First-principles data

| crystal | symmetry | case | theory | remark | smallest-magnitude principal value of the ⁶⁹Ga hyperfine tensor [MHz] | middle principal value of A(⁶⁹Ga) by magnitude [MHz] | ⁶⁹Ga A-tensor eigenvalue of largest magnitude [MHz] |
|---|---|---|---|---|---|---|---|
| InGaZnO4 | P2/m | vacancy of Ga next to a vacancy of O, Ga and Zn ordered in rows, charge 0, spin 1/2, on the O site with 2 Ga and 2 Zn at a mean 1.99 Å, about C1 symmetry, nucleus: Ga with 5 O at 1.87 to 2.17 Å, 1.88 Å from the atom with the most spin | HSE06 | the isotropic part lacks core polarization | -94.6 | -95.8 | -97.6 |
| ZB GaAs | - | O-vacancy pair (OAs–VGa), charge -1, spin 1/2, about Cs symmetry, nucleus: Ga with 4 As at 2.44 to 2.47 Å, 2.44 Å from the atom with the most spin, mean of 2 alike | HSE06 | the isotropic part lacks core polarization | -30.9 | -35.4 | -37.4 |
| wurtzite GaN | No. 186 | Ga-on-N antisite defect (GaN), charge 0, spin 1, about C3v symmetry, nucleus: Ga with 4 N at 1.95 to 1.96 Å, 3.73 Å from the atom with the most spin, mean of 3 alike | HSE06 | the isotropic part lacks core polarization | -9.68 | -10.2 | -10.6 |
| beta-Ga2O3 | C2/m | N on O's site next to N on O's site, charge +1, spin 1/2, on the O site with 3 Ga at a mean 1.87 Å and the O site with 3 Ga at a mean 1.87 Å, about C2h symmetry, nucleus: Ga with 3 O at 1.82 to 1.87 Å and 1 N at 1.97 Å, 1.97 Å from the atom with the most spin, mean of 4 alike | HSE06 | this charge is never the stable one; the isotropic part lacks core polarization | 2.84 | -14.4 | -15.8 |